{"compound": "CH3 on the Si-terminated (112) surface of tetragonal MoSi2 bearing 1.8 C6H6 species per nm²", "system": "1.65 nm² cell", "method": "rev-vdW-DF2", "remark": "this method missed its lab check on clean surfaces; an adsorbed state may be short-lived", "adsorption energy E_ads (negative = bound) [eV]": -2.58}